Simulation summary

Compound & Space group & Case & Functional & Remark & Result \\
\hline
rhombohedral ordered Hg$_{0.5}$Zn$_{0.5}$S & No. 160 & -0.8% biaxial strain parallel to (11$\bar{2}$0) & Stillinger-Weber (force field) & - & strain energy 1.214 meV per atom; half-trace of the in-plane stress tensor (compression negative) -1.097 GPa \\
orthorhombic PdAuSn$_8$ & No. 21 & -1.6% biaxial strain parallel to (010) & rSCAN & doubtful & strain energy 3.186 meV per atom \\
rhombohedral Ge$_5$Si$_2$C$_3$ & No. 160 & applied [0001]–[11$\bar{2}$0] shear of +2.4% & PET-OMat-S (machine-learned potential) & - & strain energy 1.433 meV per atom; τ 1.281 GPa \\
hexagonal MoSSe & No. 187 & applied [1$\bar{1}$00]–[11$\bar{2}$0] shear of +1.8% & SevenNet-0+D3(BJ) (machine-learned potential) & - & strain energy 0.731 meV per atom; τ 0.699 GPa \\